Compound, Symmetry, System, Method, Remark, Result
Pd2InSb, P21/c, "(001) surface, 15.4 Å film", PET-MAD-S 1.6 (machine-learned potential), -, surface energy 1.2 J m-2
trigonal CoO₆SeSr(112̄0) surface, P312, 9.7 Å thick, DFT-r2SCAN, -, highest spin magnetic moment among all atomic sites 1.943 Bohr magnetons
tetragonal SeTa₂, P4/nmm, "nanosheet, 2 ML", r²SCAN+D3(BJ)+SOC, -, electron work function 3.7 eV
trigonal As₂LaPt₂Sr, P3̄m1, -, PET-OMat-S (machine-learned potential), without LO-TO splitting, ω_max(Γ) 192 cm-1
orthorhombic Pb₂S₃Sn(100) surface, Pmmn, 12.4 Å thick, DFT-r2SCAN, -, calculated minimum vertical band gap 1.215 eV
tetragonal rutile vanadium dioxide(001) surface, -, 4.2 Å thick, DFT-r2SCAN, -, conduction band minimum below the vacuum level 5.0 eV
tetragonal B₂RuTi₂(100) surface, P4/mbm, 8.7 Å thick, SevenNet-l3i5 (machine-learned potential), -, surface energy 2.7 J m-2
rhombohedral C₅HfTi₃W, R3m, "neutral Ti_W center, 40-atom host supercell", TM, -, density of electronic states g(E) within roughly 0.4 eV on either side of the Fermi level 0.232 states/eV per atom
trigonal IrLaSr, P3m1, "Y_La center, 1/9 substitution", vdW-DF-cx, doubtful: it includes the strain energy of another functional's geometry, substitution energy E_sub 0.1 eV
tetragonal Ca₂Ir₃RhSn₄, P4̄m2, "neutral v_Sn center (site 2 of 3), 30-atom supercell, referenced to the pure elements", MACE-MPA-0 (machine-learned potential), -, ΔE_f 2.1 eV
La2Pd4InAl3, C222, "neutral In-on-La antisite, 30-atom cell", DFT-r2SCAN, -, density of electronic states g(E) within roughly 0.4 eV on either side of the Fermi level 0.550 states/eV per atom
InPt₃Rh, -, "(001)-oriented slab, ~8 Å slab cut parallel to the {110} planes of the tetragonal parent structure", DFT-HSE06, -, calculated energy gap 0.0 eV
triclinic AuGaTiZn, P1̄, -, PET-OMAD-S (machine-learned potential), -, cell volume per atom 15 Å³/atom
antifluorite K2ReBr6, Fm-3m, -, r²SCAN+SOC, not the ground state, highest spin magnetic moment among all atomic sites 2.426 Bohr magnetons; maximum absolute m_orb over all atomic sites 0.018 Bohr magnetons
ordered PtS₀.₅Se₁.₅, -, nanosheet, HSEsol, doubtful, E_vac − E_VBM 6.4 eV
rhombohedral C₅Si₂TiW₂, R3m, "neutral Ti_W center (site 2 of 2), 40-atom host supercell", MS-PBEl, -, density of electronic states g(E) within roughly 0.4 eV on either side of the Fermi level 0.356 states/eV per atom
triclinic Fe₄Ni₇Pd, P1̄, "neutral Ni_Fe center (next to 3 Fe, 8 Ni and 1 Pd), 24-atom supercell, referenced to the pure elements", r²SCAN+rVV10, doubtful: it includes the strain energy of another functional's geometry, ΔE_f 0.0 eV
monoclinic HIOSr, C2/m, "La_Sr center, 1/8 substitution", r²SCAN+D3(BJ), -, total magnetization of the cell 1 Bohr magnetons; highest spin magnetic moment among all atomic sites 0.280 Bohr magnetons
tetragonal CuGeZr(001) surface, P4/nmm, 20.0 Å thick, DFT-HSE06, -, density of electronic states g(E) within roughly 0.2 eV on either side of the Fermi level 0.332 states/eV per atom
monoclinic N₃Sc₂Y, P2₁/m, -, DFT-r2SCAN, -, calculated maximum gap around the Fermi energy 0.410 eV; calculated HOMO-LUMO energy gap ΔE_HL 0.410 eV
orthorhombic In₃Ir(100) surface, Pnma, 3.7 Å thick, DFT-PBEsol, -, density of electronic states g(E) within roughly 0.4 eV on either side of the Fermi level 0.492 states/eV per atom
YPd2Si2, I4/mmm, -, rSCAN, -, density of electronic states g(E) within roughly 0.4 eV on either side of the Fermi level 0.471 states/eV per atom
orthorhombic Pt₆Zn₅Zr(010) surface, Cmmm, 12.0 Å thick, r²SCAN+SOC, doubtful: it includes the strain energy of another functional's geometry, surface energy 1.8 J m-2
Sc4As3Se, Pm-3m, "neutral Se interstitial, 32-atom cell, from the pure elements", DFT-PBEsol, -, ΔE_f 3.9 eV